DFT results

Crystal & System & Functional & Remark & Bader charge on the attacked Zr atom [e] & Bader charge on the leaving O atom [e] & net Bader charge on the reacting molecule's O [e] & Bader effective charge of the H atom that undergoes transfer [e] \\
\hline
amorphous ZrO2 network & reaction Zr-O + H2O → Zr-OH + H-O of one molecule with one Zr-O bond, at one 2.01 Å bond picked for a low transition state, with the attacked Zr bonded to 7 O, and the leaving O to 2 Zr at an angle of 150° to the bond, with the molecule beside it, before it reacts & r²SCAN+rVV10 & a learned potential made the glass; other bonds change too & 2.68 & -1.27 & -1.35 & 0.66 \\